Within r2SCAN+SOC, L12 YPt₃ (after r2SCAN structural relaxation) is found to have a ⟨v_F⟩ of 4.67 ×10⁵ m/s.